DFT results

K2NiVS4 in Fddd, No. 70; r2SCAN shifted to the HSE06 gap; refractive index at long wavelengths 2.25; electronic permittivity 5.06; refractive index at 589 nm 2.69; birefringence at long wavelengths 0.418; birefringence at 589 nm 0.697; onset of direct absorption at 1 per μm 2.03 eV
PmHoO2Te in P2_1/m, No. 11; r2SCAN shifted to the HSE06 gap; refractive index at long wavelengths 2.37; electronic permittivity 5.61; refractive index at 589 nm 2.50; birefringence at long wavelengths 0.131; birefringence at 589 nm 0.178; onset of direct absorption at 1 per μm 3.22 eV
NaTlFeBr5 in C2/c, No. 15; r2SCAN+U+rVV10 shifted to the HSE06 gap; refractive index at long wavelengths 1.95; electronic permittivity 3.79; refractive index at 589 nm 2.12; birefringence at long wavelengths 0.068; birefringence at 589 nm 0.110; onset of direct absorption at 1 per μm 2.52 eV
Ag8SeCl6 in R-3; r2SCAN shifted to the HSE06 gap; refractive index at long wavelengths 2.29; electronic permittivity 5.22; refractive index at 589 nm 2.45; birefringence at long wavelengths 0.014; birefringence at 589 nm 0.096; onset of direct absorption at 1 per μm 1.73 eV
CoAsP in P2_1, No. 4; r2SCAN shifted to the HSE06 gap; refractive index at long wavelengths 4.86; electronic permittivity 23.6; refractive index at 589 nm 5.01; birefringence at long wavelengths 0.316; birefringence at 589 nm 0.195; onset of direct absorption at 1 per μm 0.89 eV
NaGaF4 in Pbcn; r2SCAN shifted to the HSE06 gap; refractive index at long wavelengths 1.40; electronic permittivity 1.96; refractive index at 589 nm 1.41; birefringence at long wavelengths 0.013; birefringence at 589 nm 0.013; Abbe number 100
Np(OH)2Cl in P21/m; r2SCAN shifted to the HSE06 gap; refractive index at long wavelengths 1.86; electronic permittivity 3.47; refractive index at 589 nm 1.89; birefringence at long wavelengths 0.055; birefringence at 589 nm 0.065; Abbe number 37
AcCrO4Cl in C2/m, No. 12; r2SCAN shifted to the HSE06 gap; refractive index at long wavelengths 1.97; electronic permittivity 3.87; refractive index at 589 nm 2.05; birefringence at long wavelengths 0.133; birefringence at 589 nm 0.153; Abbe number 16
TiNbO4 in C2/m, No. 12; r2SCAN+U shifted to the HSE06 gap; refractive index at long wavelengths 2.33; electronic permittivity 5.45; refractive index at 589 nm 2.56; birefringence at long wavelengths 0.199; birefringence at 589 nm 0.737; onset of direct absorption at 1 per μm 1.57 eV
Ba3SrCo4O12 in Pmm2, No. 25; r2SCAN+U shifted to the HSE06 gap; refractive index at long wavelengths 2.33; electronic permittivity 5.44; refractive index at 589 nm 2.49; birefringence at long wavelengths 0.292; birefringence at 589 nm 0.380; Abbe number 9.3
LaAs3O9 in C222_1, No. 20; r2SCAN shifted to the HSE06 gap; refractive index at long wavelengths 1.72; electronic permittivity 2.95; refractive index at 589 nm 1.74; birefringence at long wavelengths 0.050; birefringence at 589 nm 0.053; Abbe number 46
MgS2O6F2 in P-3, No. 147; r2SCAN+rVV10 shifted to the HSE06 gap; refractive index at long wavelengths 1.50; electronic permittivity 2.25; refractive index at 589 nm 1.51; birefringence at long wavelengths 0.058; birefringence at 589 nm 0.060; Abbe number 93
FeV(PO4)2F2 in P-1; r2SCAN+U shifted to the HSE06 gap; refractive index at long wavelengths 2.11; electronic permittivity 4.47; refractive index at 589 nm 2.39; birefringence at long wavelengths 0.434; birefringence at 589 nm 0.752; onset of direct absorption at 1 per μm 2.47 eV
TaOsSb in F-43m, No. 216; r2SCAN shifted to the HSE06 gap; refractive index at long wavelengths 4.04; electronic permittivity 16.3; refractive index at 589 nm 5.07; onset of direct absorption at 1 per μm 2.40 eV; theoretical onset above band gap 1.18 eV; onset of direct absorption at 10 per μm 2.44 eV
CuBr-IV in P4/nmm; r2SCAN+rVV10 shifted to the HSE06 gap; refractive index at long wavelengths 2.13; electronic permittivity 4.54; refractive index at 589 nm 2.22; birefringence at long wavelengths 0.010; birefringence at 589 nm 0.001; onset of direct absorption at 1 per μm 2.56 eV; vs experiment: CuBr (F-43m): refractive index 2.16 (at 535 nm), electronic permittivity 4.4 (optical dielectric constant)
KNpTe2 in R-3m, No. 166; r2SCAN+rVV10 shifted to the HSE06 gap; refractive index at long wavelengths 2.54; electronic permittivity 6.47; refractive index at 589 nm 3.12; birefringence at long wavelengths 0.401; birefringence at 589 nm 1.165; onset of direct absorption at 1 per μm 1.74 eV
Ba2Sr2CaTi5O15 in Pm, No. 6; r2SCAN shifted to the HSE06 gap; refractive index at long wavelengths 2.20; electronic permittivity 4.85; refractive index at 589 nm 2.28; birefringence at long wavelengths 0.033; birefringence at 589 nm 0.047; Abbe number 21
Sr2PbMnCl8 in P2/m, No. 10; r2SCAN+U+rVV10 shifted to the HSE06 gap; refractive index at long wavelengths 1.78; electronic permittivity 3.19; refractive index at 589 nm 1.82; birefringence at long wavelengths 0.071; birefringence at 589 nm 0.079; Abbe number 31
LiAgBi2S4 in P2/m; r2SCAN shifted to the HSE06 gap; refractive index at long wavelengths 3.41; electronic permittivity 11.6; refractive index at 589 nm 4.23; birefringence at long wavelengths 0.162; birefringence at 589 nm 0.379; onset of direct absorption at 1 per μm 1.97 eV
SrYCuTeS2 in Cmcm, No. 63; r2SCAN+rVV10 shifted to the HSE06 gap; refractive index at long wavelengths 2.52; electronic permittivity 6.33; refractive index at 589 nm 2.73; birefringence at long wavelengths 0.093; birefringence at 589 nm 0.136; onset of direct absorption at 1 per μm 2.66 eV
Sr3AlHO4 in I4/mcm; r2SCAN shifted to the HSE06 gap; refractive index at long wavelengths 1.81; electronic permittivity 3.29; refractive index at 589 nm 1.84; birefringence at long wavelengths 0.005; birefringence at 589 nm 0.005; Abbe number 44
AgCdCl6 in P-1, No. 2; r2SCAN+rVV10 shifted to the HSE06 gap; refractive index at long wavelengths 2.01; electronic permittivity 4.03; refractive index at 589 nm 1.52; birefringence at long wavelengths 0.478; birefringence at 589 nm 0.881; onset of direct absorption at 1 per μm 1.57 eV
LiScIrSb in F-43m, No. 216; r2SCAN shifted to the HSE06 gap; refractive index at long wavelengths 3.94; electronic permittivity 15.6; refractive index at 589 nm 4.70; onset of direct absorption at 1 per μm 1.54 eV; theoretical onset above band gap 0.15 eV; onset of direct absorption at 10 per μm 1.61 eV
Bi2O(SO4)2 in P-1; r2SCAN shifted to the HSE06 gap + spin-orbit coupling; refractive index at long wavelengths 1.87; electronic permittivity 3.49; refractive index at 589 nm 1.91; birefringence at long wavelengths 0.019; birefringence at 589 nm 0.023; Abbe number 26
Rb3Ho2SbTe6 in C2/m; r2SCAN+rVV10 shifted to the HSE06 gap; refractive index at long wavelengths 2.75; electronic permittivity 7.59; refractive index at 589 nm 3.26; birefringence at long wavelengths 0.265; birefringence at 589 nm 0.551; onset of direct absorption at 1 per μm 2.60 eV
LaYF6 in P4_2/m, No. 84; r2SCAN shifted to the HSE06 gap; refractive index at long wavelengths 1.52; electronic permittivity 2.31; refractive index at 589 nm 1.53; birefringence at long wavelengths 0.000; birefringence at 589 nm 0.000; Abbe number 100
HgN2F2 in C2/m; r2SCAN+rVV10 shifted to the HSE06 gap; refractive index at long wavelengths 1.58; electronic permittivity 2.51; refractive index at 589 nm 1.60; birefringence at long wavelengths 0.088; birefringence at 589 nm 0.090; Abbe number 42
CsTl2NbS4 in I-42m, No. 121; r2SCAN+rVV10 shifted to the HSE06 gap; refractive index at long wavelengths 2.41; electronic permittivity 5.80; refractive index at 589 nm 2.59; birefringence at long wavelengths 0.217; birefringence at 589 nm 0.280; Abbe number 9.8
KBa2TcO6 in P2_1/c, No. 14; r2SCAN shifted to the HSE06 gap; refractive index at long wavelengths 2.25; electronic permittivity 5.07; refractive index at 589 nm 2.45; birefringence at long wavelengths 0.025; birefringence at 589 nm 0.031; onset of direct absorption at 1 per μm 2.85 eV
Er2Si2O7 in C2/m, No. 12; r2SCAN shifted to the HSE06 gap; refractive index at long wavelengths 1.71; electronic permittivity 2.91; refractive index at 589 nm 1.72; birefringence at long wavelengths 0.050; birefringence at 589 nm 0.052; Abbe number 68
NaAlF4 in P2_1/c, No. 14; r2SCAN shifted to the HSE06 gap; refractive index at long wavelengths 1.35; electronic permittivity 1.82; refractive index at 589 nm 1.35; birefringence at long wavelengths 0.007; birefringence at 589 nm 0.007; Abbe number 140
RaSr2F6 in I4/mmm, No. 139; r2SCAN shifted to the HSE06 gap; refractive index at long wavelengths 1.49; electronic permittivity 2.22; refractive index at 589 nm 1.50; birefringence at long wavelengths 0.000; birefringence at 589 nm 0.000; Abbe number 99